{"formula": "Na3Lu4YAg2O10", "sg": "R-3m, #166", "xc": "HSE", "theoretical bandgap energy [eV]": 4.05}